When a vacancy of Mo beside O on S's site in free-standing monolayer 2H-MoS2 is calculated with HSE06 (remark: such sites, shapes and spins missed their lab check), the nearest-neighbor O–Mo distance in charge state +1 is 1.89 Å, the net Bader charge of O in the +1 charge state is -1.00 e, the nearest-neighbor O–Mo distance in charge state 0 is 1.88 Å, the net Bader charge of O in the 0 charge state is -0.99 e, the N_↑ − N_↓ (q = -1) is 1 Bohr magnetons and the nearest-neighbor O–Mo distance in charge state -1 is 1.91 Å.